DFT results

formula & symmetry & system & method & result \\
\hline
Ga$_{2}$Al$_{2}$P$_{3}$Sb & R3m & under +4.5% shear between [0001] and [1$\bar{1}$00] & DFT-r2SCAN & lowest optical phonon at the zone centre (negative if imaginary) 50.34 cm⁻¹ \\
Cd$_{3}$HgZn$_{3}$Se$_{7}$ & R3m & - & DFT-r2SCAN & lowest optical phonon at the zone centre (negative if imaginary) 16.54 cm⁻¹; mean lattice thermal conductivity at 300 K 1.652 W/(m K); lattice thermal conductivity across the c axis at 300 K 2.030 W/(m K); mean lattice thermal conductivity at 300 K with a single isotope of each element 1.683 W/(m K) \\
Al$_{4}$AsS$_{3}$ & I4/mmm & - & optPBE-vdW & lowest optical phonon at the zone centre (negative if imaginary) 46.49 cm⁻¹ \\
Sn2PbSi & I-42d & -2% uniaxial strain along [110] & DFT-PBEsol & lowest optical phonon at the zone centre (negative if imaginary) 27.89 cm⁻¹ \\